Formula	Symmetry	Case	Functional	Remark	Formation energy [eV]
rhombohedral ordered In0.2Ga0.8P0.4Sb0.6	R3m	neutral Vac_Ga (site 1 of 4), 30-atom supercell, referenced to the pure elements	MS0	doubtful: it includes the strain energy of another functional's geometry	2.0
tetragonal Y3Au2Ag	P4/mmm	neutral Vac_Au, 24-atom supercell, referenced to the pure elements	PBEsol	-	2.3